DFT results

Formula; Symmetry; Functional; Result
Zr2TiHfN4; I4/mmm; SevenNet-0 (machine-learned potential); "Hill-averaged shear modulus G_H 101.1 GPa; polycrystalline Young's modulus (Hill) 270.2 GPa; C11 516.2 GPa; C12 156.5 GPa; C13 155.5 GPa; C33 503.4 GPa"
Ba2LiO2Br; R-3m; PBEsol; "Hill-averaged shear modulus G_H 14.26 GPa; polycrystalline Young's modulus (Hill) 38.71 GPa; C11 70.51 GPa; C12 35.19 GPa; C13 30.72 GPa"